DFT results

Task: estimate the harmonic transition-state theory on RPBE//rev-vdW-DF2 result for CCCC* -> CCC* + C* at the Si-terminated tetragonal MoSi2 (112) surface.
Answer: log10(k1/s⁻¹), forward step, T = 200 °C -3.8, log10(k1/s⁻¹), forward step, T = 300 °C -0.7 and log10(k1/s⁻¹), forward step, T = 400 °C 1.5

Q: What does harmonic transition-state theory on r2SCAN+rVV10//rev-vdW-DF2 give for the reaction Mo(Cp)* → Mo* + (Cp)* on Mo(111) (remark: the same calculation in rev-vdW-DF2 missed its lab check on barriers; DFT didn't follow the whole path)?
A: The log10(k1/s⁻¹), forward step, T = 200 °C is 0.3, the log10(k1/s⁻¹), forward step, T = 300 °C is 2.4, the log10(k1/s⁻¹), forward step, T = 400 °C is 3.9 and the log10(k_rev/s⁻¹) at 300 °C, per site at unit coverages is 7.6.

Task: estimate the harmonic transition-state theory on r2SCAN+rVV10//rev-vdW-DF2 result for the reaction Ru(PhEt)(chd)* → Ru(cyclo[C(CHCH3)CHCHCHCHCH])(chd)* + H* on Ru(0001) precovered with 5.0 O per nm² (1.59 nm² cell, PhEt: ethylbenzene, chd: 1,3-cyclohexadiene) (remark: the same calculation in rev-vdW-DF2 missed its lab check on clean surfaces' barriers; may be too fast, as any rise to the separated fragments isn't counted).
Answer: log10(k1/s⁻¹), forward step, T = 200 °C 9.1, log10(k1/s⁻¹), forward step, T = 300 °C 9.7 and log10(k1/s⁻¹), forward step, T = 400 °C 10.2

Task: estimate the harmonic transition-state theory on optB88-vdW//rev-vdW-DF2 result for the reaction CH2CCH* → CH2C* + CH* on Ni/Si-terminated NiSi(010) (axes b < a < c) (remark: the same calculation in rev-vdW-DF2 missed its lab check on barriers).
Answer: log10(k1/s⁻¹), forward step, T = 200 °C -4.5, log10(k1/s⁻¹), forward step, T = 300 °C -1.3, log10(k1/s⁻¹), forward step, T = 400 °C 0.9 and log10(k_rev/s⁻¹) at 300 °C, per site at unit coverages -1.9

Task: estimate the harmonic transition-state theory on r2SCAN+rVV10//rev-vdW-DF2 result for the reaction CH3CH* → CH3C* + H* on Ir(111) (remark: the same calculation in rev-vdW-DF2 missed its lab check on barriers; the saddle is mainly another motion than the bond's breaking).
Answer: log10(k1/s⁻¹), forward step, T = 200 °C 12.3, log10(k1/s⁻¹), forward step, T = 300 °C 12.3, log10(k1/s⁻¹), forward step, T = 400 °C 12.4 and log10(k_rev/s⁻¹) at 300 °C, per site at unit coverages 2.1

Q: What does harmonic transition-state theory on r2SCAN+rVV10//rev-vdW-DF2 give for loss of one F atom from adsorbed Al(CH3)2ClF to the surface, forming Al(CH3)2Cl* and F*, on Al-terminated Al3Ti(110) (remark: the same calculation in rev-vdW-DF2 missed its lab check on barriers)?
A: The log10(k1/s⁻¹), forward step, T = 200 °C is 0.7, the log10(k1/s⁻¹), forward step, T = 300 °C is 2.9 and the log10(k1/s⁻¹), forward step, T = 400 °C is 4.5.

Task: estimate the harmonic transition-state theory on rev-vdW-DF2 result for the reaction Al(dmap)(CH3)* → Al(dmap)* + CH3* on Al-terminated θ-CuAl2(001) (dmap: 1-dimethylamino-2-propoxide) (remark: this method missed its lab check on barriers).
Answer: log10(k1/s⁻¹), forward step, T = 200 °C 6.8, log10(k1/s⁻¹), forward step, T = 300 °C 7.7, log10(k1/s⁻¹), forward step, T = 400 °C 8.4 and log10(k_rev/s⁻¹) at 300 °C, per site at unit coverages 9.4

Q: What does harmonic transition-state theory on RPBE//rev-vdW-DF2 give for the reaction HI* → H* + I* on Si-terminated TaSi2(10-12)?
A: The log10(k1/s⁻¹), forward step, T = 200 °C is 11.4, the log10(k1/s⁻¹), forward step, T = 300 °C is 11.5, the log10(k1/s⁻¹), forward step, T = 400 °C is 11.6 and the log10 of the fraction of gas-phase collisions with the surface that lead to reaction at 300 °C is -3.7.

Task: estimate the harmonic transition-state theory on r2SCAN+rVV10//rev-vdW-DF2 result for Rh(CH2CHCHCH2)* → Rh(CH2CHCCH2)* + H* on Rh(111) (remark: the same calculation in rev-vdW-DF2 missed its lab check on barriers; the slab's lower magnetic state isn't used).
Answer: log10(k1/s⁻¹), forward step, T = 200 °C 7.9, log10(k1/s⁻¹), forward step, T = 300 °C 8.8, log10(k1/s⁻¹), forward step, T = 400 °C 9.4 and log10(k_rev/s⁻¹) at 300 °C, per site at unit coverages 6.1

Task: estimate the harmonic transition-state theory on r2SCAN+rVV10//rev-vdW-DF2 result for TiH(NH2)* dissociation into TiH* and NH2* on the N/Ti-terminated TiN(100) surface (remark: the same calculation in rev-vdW-DF2 missed its lab check on barriers).
Answer: log10(k1/s⁻¹), forward step, T = 200 °C -8.2, log10(k1/s⁻¹), forward step, T = 300 °C -4.6, log10(k1/s⁻¹), forward step, T = 400 °C -2.0 and log10(k_rev/s⁻¹) at 300 °C, per site at unit coverages 10.6

Task: estimate the harmonic transition-state theory on optB88-vdW//rev-vdW-DF2 result for the fragmentation of surface-bound AlH(CH3)2 into AlH(CH3) and CH3 adsorbates on Al-terminated RuAl(100) after preadsorption of 22.3 × 10¹⁴ Ru atoms/cm² (surface cell area 1.07 nm²) (remark: the same calculation in rev-vdW-DF2 missed its lab check on clean surfaces' barriers; a bond is so stretched that an adsorbate may be little more than its pieces; the program warned about an electronic state; an adsorbed state may be short-lived; it may split as it lands; the barrier may be far too high, as the path may not begin at the reactant's lowest pose; the layer is metastable; may be too fast, as any rise to the separated fragments isn't counted; further bonds break past the saddle).
Answer: log10(k1/s⁻¹), forward step, T = 200 °C 9.9, log10(k1/s⁻¹), forward step, T = 300 °C 10.4 and log10(k1/s⁻¹), forward step, T = 400 °C 10.8

Task: estimate the harmonic transition-state theory on RPBE//rev-vdW-DF2 result for the surface reaction Mo(NH3)(OH)(ads) → Mo(NH2)(OH)(ads) + H(ads) on the Mo/N-terminated (001) plane of β-Mo2N.
Answer: log10(k1/s⁻¹), forward step, T = 200 °C 5.8, log10(k1/s⁻¹), forward step, T = 300 °C 7.0 and log10(k1/s⁻¹), forward step, T = 400 °C 7.8